DFT results

Fe$_{3}$Ir$_{3}$Co$_{8}$ (space group Cmmm) | r2SCAN meta-GGA | net magnetic moment 1.85 μB per atom
Ca2CoNiO2 (space group I-42m) | optB88-vdW | net magnetic moment 0.17 μB per atom